HF-mediated hydrolytic cleavage of the Si–Si bond of the silicon model cluster Si(OH)₃-SiH₃ in water, 3 further explicit waters, etchant at 1 mol/L, associative path / ωB97M-V/SMD//B3LYP-D4 (remark: this method missed its lab check) / gas-phase electronic term ΔE‡_gas of the Gibbs energy of activation at 25 °C 55.3 kJ mol⁻¹ / solvation contribution to the Gibbs free energy of activation (implicit solvent, 25 °C) -9.0 kJ mol⁻¹ / zero-point energy contribution to the Gibbs free energy of activation at 25 °C 4.2 kJ mol⁻¹ / thermal enthalpy contribution to ΔG‡ at 25 °C -3.0 kJ mol⁻¹ / −TΔ‡S (25 °C) 57.8 kJ mol⁻¹
non-crystalline In-Zn oxide of metal composition In:Zn = 1:2, O atom (bonded to 2 In and 2 Zn; 3.67 Å from the defect) at interstitial H (charge +1; as a hydroxyl; nearest metals Zn at 2.5 Å, In at 2.5 Å, In at 2.7 Å, In at 2.7 Å and In at 2.8 Å) / LAK on r²SCAN geometries (remark: such values missed their lab check; a learned potential made the glass) / NQCC C_Q for ¹⁷O 2.67 MHz
CuAu-ordered GaAlAs2 (space group P-4m2), interstitial Ta, an ordered alloy / HSE06 (remark: a lower state may be missing; this method missed its lab check on levels) / PL band width W(300 K) for electron capture by the +2 state 0.23 eV
amorphous multicomponent oxide with In, Ga and Zn cations in a mole ratio of 1:1:2, O atom (bonded to 1 Ga and 3 Zn; 2.99 Å from the defect) at an O vacancy holding one H (charge +1; as H on metal; the missing O was bonded to 1 In, 1 Ga and 2 Zn; nearest metals Zn at 2.0 Å, Zn at 2.0 Å, In at 2.2 Å, Ga at 2.5 Å and Zn at 3.4 Å) / HSE06 on r²SCAN geometries (remark: such values missed their lab check; a learned potential made the glass) / NQCC C_Q for ¹⁷O 3.36 MHz
CH₃ adsorbed on the Al/Rh-terminated RhAl(110) surface / RPBE//rev-vdW-DF2 (remark: the same calculation in rev-vdW-DF2 missed its lab check on binding energies) / free energy of adsorption with harmonic vibrational contributions at 200 °C and 10 Pa -0.13 eV / free energy of adsorption with harmonic vibrational contributions at 300 °C and 10 Pa 0.11 eV / free energy of adsorption with harmonic vibrational contributions at 400 °C and 10 Pa 0.35 eV
homogeneous gas reaction in which NbF₅ and AlH(CH₃)₂ swap ligands to yield NbHF₄ and Al(CH₃)₂F / ωB97X-D3(BJ) / Nb-H distance (new bond, first product) 1.73 Å / first-product Mayer bond order for the newly created Nb–H bond 0.96 / q_Hirshfeld(Nb) in product 1 1.05 e / distance between the newly bonded Al and F atoms in the second product 1.67 Å / Mayer bond order of the new Al-F bond in the second product 1.06 / Al Hirshfeld charge (product 2) 0.65 e
RhSi (space group P213), Rh on Si's site / RPBE + dilute-defect thermodynamics with r²SCAN vibrations (remark: not checked against measurements) / log10 of the equilibrium defect concentration per lattice site at 400 °C in the stoichiometric crystal -12.9 / log10 ceq (per lattice site) at 400 °C, Rh-rich by 0.2 at.% -3.8 / log10 ceq (per lattice site) at 400 °C, Si-rich by 0.2 at.% -22.1
splitting of SiBr₂CH₃* into co-products CH₃* and SiBr₂* on the (110) face of molybdenum / r²SCAN+rVV10//rev-vdW-DF2 (remark: not checked against measurements) / energy change of the surface reaction, each species adsorbed on its own -1.69 eV
hydrogen interstitial (H_i) in the vicinity of the bixbyite In₂O₃(001)–amorphous Al₂O₃ interface, 4.9 Å into the amorphous Al2O3 from interface 2, bonded to 1 O at charge +1, bonded to 2 Al at charge -1, Fermi level at the VBM of bixbyite In2O3, against H2 molecules / r2SCAN (remark: one site in one model; not checked against measurements) / E_f (q = +1) -2.17 eV / E_f (q = 0) 2.28 eV / E_f (q = -1) 4.04 eV
polar orthorhombic (space group No. 29) HfO₂ co-substituted with Al (3.12% of cation sites) and Gd (3.12% of cation sites) plus compensating O-site vacancies (1.56% of O sites), stress-free, one quasi-random Hf30AlGdO63 cell, single domain, axis 1 the long one and 3 along the polarization as counted from fluorite / PBEsol (remark: not checked against measurements) / piezoelectric strain constant d33 -2.2 pm/V / piezoelectric strain constant d31 -3.6 pm/V / piezoelectric strain constant d32 -1.6 pm/V / piezoelectric strain constant d15 -2.8 pm/V / piezoelectric strain constant d24 8.9 pm/V / effective d33,f of a film clamped by its substrate, along c -3.69 pm/V
non-crystalline TiO₂ with 4.1 surface OH groups per square nanometer, reaction C4H9S* + H2O → BuSH + OH* at a full inhibitor layer of butanethiol (bound by BuSH + OH* → C4H9S* + H2O; 2.7 per nm²), 1.46 nm² cell / HSE06-D3(BJ)//r²SCAN+rVV10 (remark: r2SCAN+rVV10 missed its lab check on layers' densities and losses; one patch of a glass that a learned potential made) / activation barrier relative to the adsorbed state 0.65 eV / apparent barrier (transition state vs. separated reactants) -0.08 eV / ΔE_rxn (separated reactants → adsorbed products) -0.69 eV / reaction energy between isolated reactants and isolated products 0.35 eV / energy of desorption of the volatile product 1.04 eV
Cu (space group Fm-3m, No. 225), decohesion at a (111) layer of interstitial nitrogen atoms, 4.52 N per nm² or 1 per 4 primitive cells of the plane, neutral cell, cut between atomic planes 2.06 Å apart / PBEsol on rescaled r²SCAN geometries (remark: not checked against measurements) / change in relaxed work of separation per N atom (bulk-to-surface segregation energy, negative if embrittling) -0.71 eV / relative change in relaxed W_sep vs. the pure crystal -15.7 % / relaxed cleavage energy (sum over both faces) 2.77 J m⁻²
Σ9 (221)[1-10] symmetric tilt grain boundary in rock-salt TaC / r2SCAN / minimum C-C distance 1.44 Å / nearest-neighbour C–Ta spacing (minimum) 2.08 Å / minimum Ta-Ta distance 2.58 Å
amorphous HfF4, reaction HfH2* + F* + SiH4(g) → HfH3* + SiH3F(g) at a top Hf atom (originally bonded to 6 F), 1.39 nm² cell / rev-vdW-DF2//r²SCAN+rVV10 (remark: not checked against measurements; includes a rearrangement of the surface; one site of one small amorphous model) / reaction energy ΔE for taking up the ligand 0.76 eV
InGaZnO₄ (amorphous, low density, 5.24 g/cm³), O atom (bonded to 4 Zn; 3.85 Å from the defect) at interstitial H (charge +1; as a hydroxyl; nearest metals Ga at 2.4 Å, Zn at 2.5 Å, In at 2.9 Å, Zn at 2.9 Å and Zn at 3.0 Å) / r2SCAN (remark: not checked against measurements; a learned potential made the glass; includes a lasting rearrangement of the glass; without the cell's charged background, about 0.2 eV higher per unit of positive charge; with the core hole its sign may differ) / initial-state O 1s core-level binding energy shift relative to the O average in the defect-free film 0.30 eV / initial-state chemical shift of the O 1s XPS binding energy from the same atom's defect-free value 0.00 eV
the gas-phase dissociation MoH2Cl2⁻ → MoHCl2 + H⁻ / ωB97M-V//ωB97X-D3(BJ) (remark: not checked against measurements) / dissociation energy D_0 4.18 eV
amorphous form of Ga₂O₃, Ga atom (bonded to 5 O at 1.86 to 2.04 Å), defect-free, quenched sample 4 / LAK on r²SCAN geometries (remark: such values missed their lab check; a learned potential made the glass) / nuclear quadrupole coupling constant C_Q of ⁷¹Ga -17.0 MHz
Cl-passivated Si₀.₇₅Ge₀.₂₅(001)-(2×1) strained to the Si lattice constant (−1.0%), reaction H2(g) + Cl* → H* + HCl(g) (exchange with a surface group; the two bonds swap partners) at a surface Si atom, 2.36 nm² cell / RPBE//r²SCAN+rVV10 (remark: not checked against measurements; one random arrangement of the alloy) / E_ads before reaction (negative = bound) 0.01 eV / energy of the separated products relative to the separated reactants 0.49 eV / energy change from separated reactants to products still adsorbed on the surface 0.51 eV / energy required to desorb the gaseous product -0.02 eV
AlMe2Cl adsorbed on α-cristobalite SiO2(101) with 4.9 NH2 per nm², coverage 0.61 per nm², intact / r²SCAN+rVV10 (remark: not checked against measurements; counts from the monomer, though the vapour can be largely dimers; the surface is metastable, as it has a lower form) / energy of adsorption, negative when adsorption is favorable -1.80 eV
zinc blende SZn (space group F-43m, No. 216), diffusion of S-site O via S vacancies, path: the lowest for long-range travel, charge +2 / r2SCAN (remark: not checked against measurements) / lowest principal value of the elastic dipole difference, saddle point minus orientation-averaged ground state (positive = expansive) 4.1 eV / intermediate principal value of the saddle-point elastic dipole tensor relative to the orientation-averaged ground state (positive = expansive) 4.6 eV / largest principal value of the saddle-point elastic dipole tensor relative to the orientationally averaged ground-state dipole tensor (positive for lattice expansion) 9.7 eV
non-crystalline HfO₂ with 6.7 surface OH groups per square nanometer, reaction Ru(cymene)(chd) → Ru(cymene)* + chd (Ru(cymene)(chd) = (1,3-cyclohexadiene)(p-cymene)ruthenium), 1.19 nm² cell, gas at 10 Pa / transition-state theory on optB88-vdW//r²SCAN+rVV10 (remark: r2SCAN+rVV10 missed its lab check on sticking probabilities; a lower path may exist; crowded by its periodic images; one patch of a glass that a learned potential made; with estimated vibrations) / log10 of the rate constant from the adsorbed state in s⁻¹ at 250 °C -18.1
Ru at the Σ11 STGB (boundary plane (113), tilt axis [1-10]) in fcc Rh, 1.19 solute atoms per nm² / PBEsol (remark: the same calculation in r2SCAN missed its lab check; the solute's site lies off the boundary plane) / impurity segregation energy at its preferred segregation site, relative to its preferred site in bulk rhodium (negative if bound) -0.01 eV
free pair of neutral gallium and cesium atoms, lowest electronic state found, relative to the separate atoms / scalar-relativistic PBE0 (remark: not checked against measurements) / E_int at R = 2.2 Å 2.243 eV / E_int at R = 2.4 Å 0.808 eV / E_int at R = 2.6 Å 0.052 eV / E_int at R = 2.8 Å -0.315 eV
bilayer of α-In2Se3-type Ga2S3 (fourfold side down) in AbBcA BcCaB stacking, sites lettered from the bottom, anions in capitals / HSE06 on r²SCAN+rVV10 geometries (remark: not checked against measurements) / valence band edge position EV relative to E_vac above the slab (at 0.31 of the path from Γ to M) -7.507 eV / proportion of the valence-band-edge state localised in layer 1 from the bottom 0.00 % / proportion of the valence-band-edge state localised in layer 2 from the bottom 100 % / energy of the conduction band bottom at M with the top-side vacuum level set to zero -6.384 eV / layer-projected weight of the conduction band minimum (CBM) on layer 1 from the bottom 99 % / layer-projected weight of the conduction band minimum (CBM) on layer 2 from the bottom 1 %
Si dangling bond (backed by two N and one O) with added F near the interface of Si4O5N2 on Si(001), 1.9 Å into the amorphous Si4O5N2 from interface 1 / HISS (remark: one site in one model; shallow levels aren't counted; a lower structure may be missing) / stable charge state throughout the Si band gap 0.00 e
Ir (space group Fm-3m), free-standing 0.44 nm thick (111) film, 2 atomic layers, 300 K, current along [1-21] / r2SCAN (remark: not checked against measurements) / ballistic-limit G/W 11.9 G₀/nm / G_ballistic/A 2.08 ×10¹⁵ S/m² / ballistic conductance per area normalized to the bulk value 1.04 / σ/σ_bulk in the constant relaxation time approximation with τ = τ_bulk 0.726
the reaction Ti(CH3CH(CH3)OH)(CH3CH(CH3)O)3(NH)* → Ti(CH3CH(CH3)O)3(NH)* + CH3CH(CH3)OH* on N/Ti-terminated TiN(100) / harmonic transition-state theory on r²SCAN+rVV10//rev-vdW-DF2 (remark: the same calculation in rev-vdW-DF2 missed its lab check on barriers) / log10 of the forward rate coefficient in s⁻¹ at 200 °C 8.2 / log10 of the forward rate coefficient in s⁻¹ at 300 °C 9.1 / log10 of the forward rate coefficient in s⁻¹ at 400 °C 9.7 / common logarithm of the rate constant of the back reaction in s⁻¹ per site, at 300 °C and unit coverages 7.1
amorphous HfO₂ sandwiched between two W(110) electrodes, O atom (bonded to 2 Hf at 2.15 to 2.26 Å and 3 W at 2.20 to 2.58 Å; 1.6 Å into the amorphous HfO2 from the electrode's outer plane) in a stack / PBEsol ΔSCF on r²SCAN geometries (remark: atoms' shifts narrowly missed their lab check; one small model of the interface; the stack has a lower, rebuilt form; the oxide's binding energies are probably too high) / O 1s binding energy relative to the Fermi level, calibrated to one measured line 531.49 eV
180° wall between polar domains on the (21-30) plane of wurtzite ZnSe, an IDB* with a kink every 2½ cells, whose step moves those kinks, at +3% biaxial strain across the polar axis / r²SCAN+rVV10 (remark: this method missed its lab check) / expansion across the domain wall 10 pm
tetragonal (P42/nmc) Hf0.5Zr0.5O2 with Al on 3.12% of the cation sites and F on 1.56% of the anion sites, stress-free, one quasi-random Zr16Hf15AlO63F cell / r2SCAN (remark: not checked against measurements; the tetragonal cell is distorted, and is tetragonal only on average) / orientationally averaged ε∞ 4.78
gaseous Ga(tBu)3, name: tris(tert-butyl)gallium / ωB97X-D3(BJ) / charge on the Ga atom from Hirshfeld population analysis (HPA) 0.47 e / Hirshfeld charge on each tert-butyl ligand -0.16 e
non-crystalline In-Ga oxide of metal composition In:Ga = 1:2, O atom (neighbours Ga at 1.86 Å (which has 3 O), Ga at 1.89 Å (4 O), In at 2.20 Å (6 O); 3.07 Å from the defect) at an O vacancy (charge +1; the missing O was bonded to 4 Ga; nearest metals Ga at 1.9 Å, Ga at 2.3 Å, Ga at 2.3 Å, Ga at 2.4 Å and Ga at 3.2 Å) / LAK on r²SCAN geometries (remark: not checked against measurements; a learned potential made the glass; this form is never the stable one in HSE06) / ¹⁷O isotropic hyperfine coupling constant -34.4 MHz / oxygen-17 principal hyperfine parameter A of smallest magnitude -22.0 MHz / oxygen-17 principal hyperfine parameter A of intermediate magnitude -22.4 MHz / principal ¹⁷O hyperfine coupling constant of largest magnitude -58.7 MHz